{"formula": "polar orthorhombic Hf0.5Zr0.5O2(111) thin film (space group Pca2_1) with iridium (111) top and bottom electrodes shorted together", "case": "6 cation planes thick, ordered alloy, fcc Ir strained to fit the film, abrupt single-domain model, polarization counted from cubic fluorite, with 1/2 H added for each outermost cation at its top interface, polarized toward the top interface", "xc": "LDA on r2SCAN+rVV10 geometries", "remark": "not checked against measurements; includes any change in the interface's reconstruction", "hydrogenation energy of the interface relative to the stoichiometric one, referenced to H2 at 0 K, uncorrected [eV per H added]": -0.54}
{"formula": "a shorted capacitor of polar (Pca21) HfO2 (001) between Mo(110) electrodes", "case": "8 cation planes thick, bcc Mo strained to fit the film, abrupt single-domain model, polarization counted from cubic fluorite, with 1/2 H added for each outermost cation at its top interface, polarized toward the top interface", "xc": "r2SCAN+rVV10", "remark": "not checked against measurements; includes any change in the interface's reconstruction", "hydrogenation energy of the interface relative to the stoichiometric one, referenced to H2 at 0 K, uncorrected [eV per H added]": -0.70}